At the r2SCAN meta-GGA level, Mn6Au2Sn [P4/mmm] shows a stabilisation of the most favourable collinear or non-collinear magnetic structure with respect to FM of 265 meV per magnetic atom.
At the r2SCAN meta-GGA level, GdNi2B2C [I4/mmm] shows a stabilisation of the most favourable collinear or non-collinear magnetic structure with respect to FM of 0.0 meV per magnetic atom.